Si$_2$N$_3$H (silicon nitride imide) in Cmc2$_1$ by r2SCAN+rVV10 => net magnetic moment μ 0.0 μ_B/atom
Tm5TaN6 in C2/m by r2SCAN (remark: 4f moments left out) => net magnetic moment μ 0.0 μ_B/atom